DFT results

DFT (r2SCAN) gives Na₃AmF₈ (I4/mmm) a nearest neighbours (Am–F) of 2.17 Å and a nearest neighbours (Na–F) of 2.38 Å.

DFT (r2SCAN) gives Ti5Pd3 (P4/mmm) a nearest neighbours (Ti–Pd) of 2.73 Å.

r2SCAN+rVV10 predicts that K₄Y₃ScSe₈ (R3̄m) has a nearest neighbours (Sc–Se) of 2.77 Å, a nearest neighbours (Y–Se) of 2.86 Å and a nearest neighbours (K–Se) of 3.24 Å.

r2SCAN+rVV10 gives Rb₃KAu₂As₂ (Pm) a nearest neighbours (Au–As) of 2.50 Å, a nearest neighbours (K–As) of 3.42 Å, a nearest neighbours (Rb–As) of 3.44 Å and a nearest neighbours (Rb–K) of 3.49 Å.

r2SCAN+U gives Rb₂AuPuO₆ (I4/mmm) a nearest neighbours (Pu–O) of 1.82 Å, a nearest neighbours (Au–O) of 1.98 Å and a nearest neighbours (Rb–O) of 2.95 Å.

DFT (r2SCAN) gives BaYPt₂Ga₂ (P3̄m1) a nearest neighbours (Pt–Ga) of 2.57 Å, a nearest neighbours (Y–Pt) of 3.02 Å and a nearest neighbours (Ba–Ga) of 3.53 Å.

r2SCAN+U predicts that Zn₂Mn₉O₁₃ (P1̄) has a nearest neighbours (Mn–O) of 1.90 Å and a nearest neighbours (Zn–O) of 1.98 Å.

r2SCAN+rVV10 predicts that C₈H₁₀N₄OS₂ (P2₁) has a nearest neighbours (H–N) of 1.02 Å, a nearest neighbours (C–H) of 1.08 Å, a nearest neighbours (C–O) of 1.23 Å, a nearest neighbours (C–N) of 1.33 Å and a nearest neighbours (C–S) of 1.65 Å.